Calculations on Ni substituting for Fe in Nb2Fe3Co [R-3m] (1 in 12) with vdW-DF2 (remark: doubtful) yield a net spin moment of the cell of 12.52 μB. Calculations on ZrTa2MoGe2 [Fmm2] with PET-OMAD-S (machine-learned potential) yield a volume of 17 Å³/atom.